Formula & Symmetry & Case & Theory & Result \\
\hline
NaCl-type barium selenide & - & N_Se defect & r²SCAN+rVV10 with HSE06 band edges & triple donor level (2+/3+) above E_v 0.19 eV; triple donor level (2+/3+) below E_c 2.61 eV \\
tetragonal BaMg2Sn2 & P4/nmm & electrons & HSE06 + spin-orbit coupling & largest ratio of power factor to scattering time at 600 K 0.075 ×10¹⁰ W/(m K² s); largest ratio of power factor to scattering time at 900 K 0.076 ×10¹⁰ W/(m K² s) \\